Calculated properties

1. rhombohedral TiKF<sub>3</sub> in R-3m, no. 166: r2SCAN+U net moment 0.0 μB/atom
2. rhombohedral Au<sub>3</sub>Rb<sub>3</sub>Sb<sub>2</sub> in R-3m, no. 166: DD-r2SCANH with spin-orbit coupling excess of the least direct gap over the band gap by DD-r2SCANH 0.18 eV
3. trigonal Mg<sub>2</sub>BaSb<sub>2</sub> in P-3m1, no. 164: r2SCAN+rVV10 density 4.44 g/cm³, energy above competing phases -130 meV/atom, cohesive energy 3.25 eV/atom; vs observed: density 4.47 g/cm³ (Al2CaSi2 type, X-ray density)
4. LiTa(BO3)2 in R-3: hybrid DFT (HSE06) calculated band gap 5.8 eV
5. hexagonal Li<sub>3</sub>OI in P6<sub>3</sub>/mmc, no. 194: DFT-PBE density 2.94 g/cm³, energy above competing phases 81 meV/atom, cohesive energy 3.37 eV/atom
6. orthorhombic Mn<sub>2</sub>SiO<sub>4</sub> in Fddd, no. 70: hybrid DFT (HSE06) largest atomic moment 4.15 μB, magnetisation 0.00 T, lead of parallel spins over the best other order -42 meV per magnetic atom; vs observed: Mn2SiO4 (tephroite, Pnma): ordered moment 4.33 μB (single crystal, for Mn, 20 K, M2 site, antiferromagnetic component, in applied magnetic field, polarized neutron diffraction)
7. C15 Al<sub>2</sub>Sc: DFT (r2SCAN) density 3.05 g/cm³, energy above competing phases -53 meV/atom, cohesive energy 4.27 eV/atom, states at Fermi level 0.57 per eV per atom; vs observed: density 3.017 g/cm³ (X-ray density)
8. triclinic Co<sub>11</sub>Hf<sub>2</sub> in P-1, no. 2: DFT (r2SCAN) density 10.17 g/cm³, energy above competing phases 161 meV/atom, cohesive energy 4.97 eV/atom, states at Fermi level 0.68 per eV per atom
9. Na6Mn5Te8 in C2: DFT (r2SCAN) density 4.12 g/cm³, cohesive energy 3.01 eV/atom
10. CaPtSn in Pnma: DFT (r2SCAN) Bader charge of Pt -1.60 e
11. orthorhombic Ir<sub>9</sub>W<sub>9</sub>B<sub>2</sub> in Imm2, no. 44: DFT-PBE density 19.76 g/cm³, energy above competing phases 36 meV/atom, cohesive energy 8.00 eV/atom, states at Fermi level 0.47 per eV per atom
12. orthorhombic Ga<sub>2</sub>CuZr<sub>2</sub>Y in Cmcm, no. 63: DFT (r2SCAN) density 6.51 g/cm³, energy above competing phases 44 meV/atom, cohesive energy 4.70 eV/atom, states at Fermi level 0.75 per eV per atom